DFT results

PBEsol + defect scattering theory predicts that a Mn-on-Al substitution in Ru-Al compound RuAl in No. 221 (remark: not checked against measurements) has a residual resistivity increase per at.% of defects, dilute limit of 4.83 μΩ cm per at.%.
r2SCAN + defect scattering theory predicts that a Ti-on-Si substitution in zirconium silicide (ZrSi2) in No. 63 (4c silicon site, first neighbor another silicon atom 2.60 Å away) (remark: not checked against measurements; it's magnetic in only some functionals) has a Δρ_0,avg/c in the dilute limit of 71.3 μΩ cm per at.%, an a-axis residual resistivity per atomic percent in the dilute limit of 48.2 μΩ cm per at.%, a b-axis residual resistivity per atomic percent in the dilute limit of 132 μΩ cm per at.% and a Δρ_0,c per at.% in the dilute limit of 33.2 μΩ cm per at.%.